formula & space group & observed & method & remark & formation energy [eV per atom] \\
\hline
Ga$_{4}$AlP$_{4}$Sb & Imm2, no. 44 & - & PBEsol & - & -0.33 \\
Sr2SiO4 & Fddd & Sr2SiO4 (phase not stated): formation enthalpy = -2304.5 kJ/mol (298 K) & r2SCAN+D3(BJ)-ATM & - & -3.29 \\
TiMoNiAl & F-43m, no. 216 & - & PBEsol & - & -0.22 \\
ordered ZnS$_{0.25}$Te$_{0.75}$ & Amm2, no. 38 & - & r2SCAN & - & -0.62 \\
Zn2SnGeP4 & I-4 & - & r2SCAN & - & -0.27 \\
Mn$_{4}$Al$_{3}$Ge & P4/mmm, no. 123 & - & PET-OMat-S (machine-learned potential) & doubtful: it relaxed to a cell whose proportions differ from the given one's by over 8% & -0.20 \\
TiNbAlC & P-3m1, no. 164 & - & optB88-vdW & - & -0.68 \\
Sc$_{2}$CuGa$_{3}$ & P3m1, no. 156 & - & r2SCAN+rVV10 & - & -0.65 \\
MgAgCu2 & I4/mmm & - & PBEsol & - & -0.04 \\
TiMoPtAl$_{3}$ & Amm2, no. 38 & - & LDA & doubtful: it includes the strain energy of another functional's geometry & -0.59 \\
Cu2CoSiS4 & Pc & - & r2SCAN+rVV10 & not the ground state & -0.63 \\
K$_{2}$YBiS$_{4}$ & P2/m, no. 10 & - & PBEsol & - & -1.40 \\
WMoRhRu & Pmmm, no. 47 & - & PBEsol & - & -0.08 \\
sodium azide (NaN$_{3}$) & C2/m, no. 12 & NaN3 (R-3m): formation enthalpy = 22 kJ/mol (298 K) & PET-OMAD-S+D3(BJ) (machine-learned potential) & - & -0.25 \\
RbKS & P4/nmm, no. 129 & - & LDA & doubtful: it includes the strain energy of another functional's geometry & -1.12 \\
Zr$_{2}$FeHg & P4/mmm, no. 123 & - & r2SCAN & - & -0.17 \\
K$_{2}$PbI$_{4}$ & C2/m, no. 12 & - & r2SCAN+rVV10 & doubtful: it includes the strain energy of another functional's geometry & -1.48 \\
CaLuGaSi & Amm2, no. 38 & - & PET-MAD-S 1.6 (machine-learned potential) & - & -0.64 \\
Ba4N2FBr & R-3m & - & r2SCAN & - & -1.73 \\
MgCd2ZnSe4 & P3m1 & - & HSE06 & doubtful: it includes the strain energy of another functional's geometry & -0.93 \\
LaAu$_{2}$Pt$_{3}$ & Cmmm, no. 65 & - & vdW-DF2 & - & -0.67 \\
MgGa$_{2}$SnN$_{4}$ & I-42m, no. 121 & - & PET-OMAD-S (machine-learned potential) & - & -0.50 \\
BaMgPO$_{4}$F & C2/c, no. 15 & - & LDA & doubtful: it includes the strain energy of another functional's geometry & -3.29 \\
Mg$_{2}$CdZnTe$_{4}$ & P3m1, no. 156 & - & r2SCAN & - & -0.79 \\
CaSe$_{2}$ & C2/m, no. 12 & - & PBEsol+D3(BJ) & doubtful: it includes the strain energy of another functional's geometry & -1.18 \\
Sr2Ca3Bi2O2 & P-4m2 & - & mBEEF & - & -1.87 \\
Ga5N4P & Imm2 & - & PET-MAD-S 1.6 (machine-learned potential) & - & -0.51 \\
VReS3Te & P3m1 & - & rVV10 & - & -0.52 \\
Be$_{5}$ZnO$_{6}$ & P31m, no. 157 & - & PBEsol & - & -2.56 \\
InGa$_{2}$As$_{2}$Sb & Cm, no. 8 & - & PBEsol+D3(BJ) & doubtful: it includes the strain energy of another functional's geometry & -0.10 \\
MnNbAl & P6$_{3}$/mmc, no. 194 & - & PBEsol & - & -0.16 \\
Hf$_{2}$Ti$_{3}$Rh & R-3m, no. 166 & - & r2SCAN & - & -0.36 \\